| compound | system | method | ⁶⁹Ga quadrupole coupling constant [MHz] | ∫(ρ↑ − ρ↓) dV over the atom's Voronoi cell [electrons] |
|---|---|---|---|---|
| hexagonal GaN | Ca_Ga-S_N, charge +1, spin 1/2, about Cs symmetry, nucleus: Ga with 4 N at 1.93 to 1.95 Å, 4.64 Å from the atom with the most spin, mean of 2 alike | r2SCAN on HSE06 geometries | -4.77 | 0.004 |
| monoclinic Ga₂O₃ | N_O-Liᵢ, charge +1, spin 1/2, on the O site with 3 Ga at a mean 1.87 Å, about C1 symmetry, nucleus: Ga with 4 O at 1.82 to 1.88 Å, 3.41 Å from the atom with the most spin | PBEsol on HSE06 geometries | 17.1 | -0.001 |